Simulation summary

* Ba1 K2 Sn1 Te4 (I4̄2m): G0W0 with spin-orbit coupling theoretical band gap 2.0 eV